At the optB86b-vdW on r²SCAN geometries level, the copper interstitial in cubic cobalt disilicide in Fm-3m (remark: not checked against measurements; a lower, disordered structure isn't counted; it pushes an atom of Co off its site) shows a solution energy (against bulk Cu) of 0.77 eV. At the PBE0-D3(BJ) on r²SCAN+rVV10 geometries level, one HF molecule in a-BN (sp²) (at one cell's lowest site, centred 2.79 Å from the nearest atom of the undisturbed glass, closest contact H to N 1.75 Å) (remark: not checked against measurements; the glass is a bond-switching model; for the intact gas, which may also react with the glass) shows a solution energy (from the free gas, negative if bound) of -0.53 eV. At the RPBE on rescaled r²SCAN geometries level, oxygen trapped by the boron vacancy in hexagonal titanium diboride in P6/mmm (O next to 1 B, including the vacancy's formation, O taken from H2O with release of H2, removed B referred to the pure element) (remark: not checked against measurements) shows a solution energy (without zero-point energy) of 5.09 eV and a solution energy (with zero-point energy from r2SCAN) of 4.89 eV. At the PBEsol on r²SCAN geometries level, a cobalt substitutional in hexagonal osmium in P6<sub>3</sub>/mmc (remark: not checked against measurements) shows a solution energy (against bulk Co) of 0.44 eV. According to HSE06 on r²SCAN geometries, an added La atom in a-SiN:H (H content 20 at.%) (charge 0, mean over cells' lowest sites) (remark: not checked against measurements; the glass is a bond-switching model; charge or spin leaves the guest in some cells; the guest binds to a flaw of the glass in some cells) has a solution energy (against a free La atom) of -5.72 eV. According to RPBE on r²SCAN geometries, Si_i in amorphous Ta<sub>75</sub>Si<sub>25</sub> (relaxed from the largest voids, mean over sites) (remark: not checked against measurements; a learned potential made the glass) has a solution energy (against bulk Si) of 0.04 eV. At the PBEsol on rescaled r²SCAN geometries level, the boron interstitial in orthorhombic nickel monosilicide in Pnma (most stable site, B next to 4 Si and 6 Ni, B taken from α-rhombohedral B) (remark: not checked against measurements) shows a solution energy (without zero-point energy) of 1.96 eV. According to PBEsol on r²SCAN geometries, Al_i in amorphous Pd<sub>80</sub>Si<sub>20</sub> (relaxed from the largest voids, mean over sites) (remark: not checked against measurements; a learned potential made the glass) has a solution energy (against bulk Al) of -1.45 eV. At the r2SCAN level, a single Cu interstitial in low-density amorphous SiO<sub>2</sub> (charge +1, Fermi level at mid-gap, mean over cells' lowest sites) (remark: not checked against measurements; the glass is a bond-switching model) shows a solution energy (against bulk Cu) of 2.12 eV and a solution energy (against a free Cu atom) of -1.78 eV. According to r²SCAN+rVV10, one HCl molecule in amorphous hydrogenated silicon carbonitride (a-SiCN:H) containing 21 at.% hydrogen (Si<sub>46</sub>N<sub>32</sub>C<sub>26</sub>H<sub>28</sub> model) (at one cell's lowest site, centred 2.68 Å from the nearest atom of the undisturbed glass, closest contact H to N 1.68 Å) (remark: not checked against measurements; the glass is a bond-switching model; for the intact gas, which may also react with the glass) has a solution energy (from the free gas, negative if bound) of -0.58 eV and a zero-point correction to the solution energy of 0.05 eV. At the PBE0-D3(BJ) on r²SCAN+rVV10 geometries level, one H2O molecule in Si-rich hydrogenated amorphous silicon nitride (a-SiN:H, 13 at.% H, Si<sub>52</sub>N<sub>56</sub>H<sub>16</sub> supercell) (at one cell's lowest site, centred 2.16 Å from the nearest atom of the undisturbed glass, closest contact H to N 1.86 Å) (remark: not checked against measurements; the glass is a bond-switching model; for the intact gas, which may also react with the glass) shows a solution energy (from the free gas, negative if bound) of -0.67 eV. According to PBEsol on r²SCAN geometries, an extra Cu atom in amorphous La2O3 (charge +1, Fermi level at mid-gap, mean over cells' lowest sites) (remark: not checked against measurements; a learned potential made the glass; the glass settled further in some cells) has a solution energy (against bulk Cu) of 0.22 eV and a solution energy (against a free Cu atom) of -3.85 eV. At the RPBE on rescaled r²SCAN geometries level, the nitrogen interstitial in tetragonal titanium trialuminide in I4/mmm (most stable site, N next to 4 Al and 2 Ti, N taken from NH3 with release of H2) (remark: not checked against measurements) shows a solution energy (without zero-point energy) of 0.46 eV and a solution energy (with zero-point energy from r2SCAN) of 0.04 eV. At the r2SCAN level, interstitial B in TaC in Fm-3m (most stable site, B next to 3 C and 1 Ta, B taken from B2H6 with release of H2) (remark: not checked against measurements) shows a solution energy (without zero-point energy) of 4.11 eV and a solution energy (with zero-point energy) of 3.80 eV. At the r²SCAN+rVV10 on r²SCAN geometries level, a single Ru impurity atom in glassy SiOₓ with x = 1.5 (charge -1, Fermi level at mid-gap, mean over cells' lowest sites) (remark: not checked against measurements; the glass is a bond-switching model) shows a solution energy (against bulk Ru) of 2.24 eV and a solution energy (against a free Ru atom) of -4.43 eV. According to PBEsol on r²SCAN geometries, a single Zn impurity in hydrogenated a-SiC with 42% H (charge 0, mean over cells' lowest sites) (remark: not checked against measurements; the glass is a bond-switching model) has a solution energy (against bulk Zn) of 1.34 eV and a solution energy (against a free Zn atom) of -0.24 eV.